Simulation summary

At the HSE06 on r2SCAN geometries level, a Ga atom (bonded to 4 O; 2.97 Å from the defect) at an O vacancy (charge 0; the missing O was bonded to 2 In and 1 Zn; nearest metals In at 1.8 Å, In at 1.9 Å, Zn at 2.0 Å, Ga at 3.0 Å and Zn at 3.4 Å) in melt-quenched amorphous InGaZnO₄ (quench rate 3 K/ps) (remark: such values missed their lab check; a learned potential made the glass) shows a C_Q (e²qQ/h) of ⁷¹Ga of -17.8 MHz.